Computed values

formula, symmetry, case, method, magnetic moment [μB per atom]
Lu2IrCo, "P4/mmm, tetragonal", -, MS-PBEl, 0.2
VSnS2Se2, C2/m, -, rev-vdW-DF2, 0.1
Ta4ZrFe5, P4/mmm, at 6 GPa, N12, 0.4
CrTi2SiC4, P3m1, -, HSE06, 0.2